| crystal | case | method | remark | result |
|---|---|---|---|---|
| polar Pca2₁ Hf0.5Zr0.5O2 containing Ba on 3.12% of cation sites together with compensating O-site vacancies on 1.56% of O sites | (111) thin film under 0% epitaxial strain, equal biaxial, one Zr16Hf15BaO63 SQS supercell, single-domain, Cartesian 1 along the longest lattice vector of the polar cell, 3 along +P with fluorite as the zero of polarization | DFT (PBEsol) | not checked against measurements | C11 358 GPa; C22 352 GPa; C33 353 GPa; C23 117 GPa; C13 110 GPa; C12 137 GPa |
| amorphous InGaZnO_x (In/Ga/Zn molar ratio 2/2/1) | O atom (bonded to 1 In, 2 Ga and 1 Zn at 1.85 to 2.62 Å), quenched sample no. 6, free of defects | r²SCAN with semicore states | such values missed their lab check; a learned potential made the glass | ¹⁷O quadrupolar coupling constant C_Q -4.08 MHz |
| H2Se adsorbate on a clean NiSi(010) substrate, space group Pnma (No. 62, standard setting), b shortest | undissociated, 0.89 molecules/nm² | RPBE | not checked against measurements; the thin slab distorts; the surface is metastable, as it has a lower form; at best metastable, as a reacted form is lower in r2SCAN+rVV10 | E_slab+ads − E_slab − E_ads,free -0.31 eV |
| otherwise unpassivated Si(001)-(2×1) | reaction GeH3* → GeH2* + H* (decomposition of an adsorbed fragment; the group's H moves to a surface Si atom that is three or more bonds from its site, and its Ge atom bonds to a surface Si atom that is two bonds from its site) at the two atoms of one dimer (Si-GeH3 and Si-H), in-plane supercell area 2.36 nm² | HSE06-D3(BJ)//r²SCAN+rVV10 | r2SCAN+rVV10 missed its lab check on barriers; a lower path may exist; its electronic state is in doubt; the path was followed in a higher electronic state | barrier height 0.87 eV; reverse reaction barrier 1.55 eV |
| the gas-phase dissociation BMe(NMe3) → B(NMe3) + CH3 | - | B2GP-PLYP-D3(BJ)//ωB97X-D3(BJ) | not checked against measurements | BDE(0 K) 3.47 eV |
| electron-attachment-induced cleavage of vapor-phase IrCl(NH2) into neutral Ir(NH2) and the atomic chlorine anion | - | ωB97M-V//ωB97X-D3(BJ) | not checked against measurements; a ground state's spin is unsure | thermodynamic energy threshold E_thr at 0 K 0.28 eV |
| rock-salt ZrN | DFT-r2SCAN optimised crystal structure | LAK + Boltzmann transport with a constant relaxation time | the same calculation in r2SCAN missed its lab check on Hall coefficients for a constant mean free path | ordinary R_H (295 K, B → 0) -1.26 ×10⁻¹⁰ m³/C |
| amorphous SiO2 with 4.1 OH per nm² | reaction GeH4 → GeH3* + H* (with the H going to the surface's O, opening one of the surface's Si-O bonds), 1.45 nm² cell | r²SCAN+rVV10 | one patch of a glass that a learned potential made; the reference surface relaxed to a lower form; the slab has a lower form | Bader charge of the reacting Si atom at the transition state 3.13 e; Bader charge of the reacting O atom at the transition state -1.56 e; Bader charge of the reacting Ge atom at the transition state 0.85 e; Bader charge of the reacting H atom at the transition state 0.20 e |
| reaction Co(tmeda)Cl2* + SiCl3* → Co(tmeda)Cl* + SiCl4* on Co/Si-terminated CoSi(100) | tmeda: tetramethylethylenediamine | harmonic transition-state theory on optB88-vdW//rev-vdW-DF2 | the same calculation in rev-vdW-DF2 missed its lab check on barriers; the saddle has no imaginary mode on a rigid slab; the barrier may be far too high, as the path may not begin at the reactant's lowest pose | log10 of the forward rate constant in site⁻¹ s⁻¹ at 200 °C and unit coverages -6.7; log10 of the forward rate constant in site⁻¹ s⁻¹ at 300 °C and unit coverages -3.1; log10 of the forward rate constant in site⁻¹ s⁻¹ at 400 °C and unit coverages -0.6; log10 of the reverse rate constant in s⁻¹ at 300 °C, per site at unit coverages 9.2 |
| uncovered (110) face of tungsten | N atom (in C6H6N; bonded to H and C, and to 2 W of the surface) of the adsorbed product of the step aniline → NHPh* + H* (aniline dissociates at a bond to H), coverage 0.88 × 10¹⁴ cm⁻² | RPBE ΔSCF on r²SCAN+rVV10 geometries | its lab check passed, but had no case like this; the product may have lower forms | BE(N 1s) relative to the Fermi edge with single-line experimental calibration 398.55 eV |
| amorphous Ta2O5 with 4.7 OH/nm² | reaction O-H* + MoO2Cl2 → O-MoO2Cl* + HCl, 1.27 nm² periodic slab, gas held at 10 Pa | transition-state theory on HSE06-D3(BJ)//r²SCAN+rVV10 | r2SCAN+rVV10 missed its lab check on sticking probabilities; a higher saddle may lie on the way; a lower path may exist; a proton moves first, over the path's highest saddle; one patch of a glass that a learned potential made; other bonds change too; the slab has a lower form; with estimated vibrations | log10(k_rev/s⁻¹) at 250 °C 12.3; log10 of the reaction probability at 250 °C 0.0 |
| reaction CH* → C* + H* on Si-terminated MnP-type RhSi(011) (axes b < a < c) | - | RPBE//rev-vdW-DF2 | not checked against measurements | energy of reaction with all species adsorbed separately 0.62 eV |
| amorphous HfO2 with 6.7 OH per nm² | (cyclopentadienyl)tris(dimethylamido)zirconium adsorbed, 1.19 nm² cell, gas at 10 Pa | transition-state theory on ωB97M-V//r²SCAN+rVV10 | not checked against measurements; includes a rearrangement of the surface; one patch of a glass that a learned potential made | log10 of the equilibrium fractional coverage of the molecular (non-dissociated) precursor state at 250 °C, ignoring its reactions -1.3 |
| wurtzite AlN with Ca on 6.25% of the cation sites and compensating vacancies on 2.08% of the N sites | stress-free, one quasi-random Al45Ca3N47 cell, single domain | r²SCAN+rVV10 | - | clamped-ion e33 -0.36 C m⁻²; e33 − e33^(0), with e33^(0) the clamped-ion term 2.71 C m⁻²; clamped-ion component C33 of the elastic tensor 431 GPa |
| nitrogen incorporated in place of oxygen in a low-density amorphous InGaZnO4 network (mass density 5.24 g/cm³) | for E_F at the conduction band minimum and ½N2 and ½O2 reservoirs, at the oxygen site formerly bound to gallium at 1.81 and 1.85 Å and zinc at 2.01 Å | HSE06 (relaxed in HSE06) | a learned potential made the glass; not checked against measurements, and a related check on crystals missed; one site in one model; may include the glass's own relaxation | energy of formation for charge state +1 5.88 eV; energy of formation for charge state 0 4.60 eV |
| hydroxylated α-Al2O3(0001), with 15.3 bridging OH per nm² | C atom (in a molecule with no bond to the surface; bonded to H and 2 C) of intact adsorbed hexafluoroacetylacetone (enol), coverage 0.73 per nm² | r²SCAN+rVV10 | at best metastable, as a reacted form is lower | C–H bond length 1.08 Å; min. C-C bond distance 1.36 Å; longest C-C bond distance 1.42 Å; z − z(top heavy atom of the adsorbate-free surface) 3.0 Å |